crystal	system	theory	remark	result
elementary step Rh(cyclo[C(CH2)CHCHCHCH])(ads) → Rh(ads) + cyclo[C(CH2)CHCHCHCH](ads) on the Rh(211) surface	-	harmonic transition-state theory on RPBE//rev-vdW-DF2	-	log10 of the forward rate constant in s⁻¹ at 200 °C 7.4; log10 of the forward rate constant in s⁻¹ at 300 °C 8.4; log10 of the forward rate constant in s⁻¹ at 400 °C 9.0; base-10 logarithm of the per-site reverse rate constant in s⁻¹ at 300 °C and unit coverages 9.9
hydrogen abstraction from H2O* by iPr-amd* yielding OH* and HiPr-amd* on the (111) surface of copper	HiPr-amd: N,N'-diisopropylacetamidine, iPr-amd: N,N'-diisopropylacetamidinate	harmonic transition-state theory on optB88-vdW//rev-vdW-DF2	the same calculation in rev-vdW-DF2 missed its lab check on barriers	log10 of the forward rate constant in s⁻¹ at 200 °C, per site at unit coverages 10.1; log10 of the forward rate constant in s⁻¹ at 300 °C, per site at unit coverages 10.2; log10 of the forward rate constant in s⁻¹ at 400 °C, per site at unit coverages 10.2; base-10 logarithm of the per-site reverse rate constant in s⁻¹ at 300 °C and unit coverages 9.9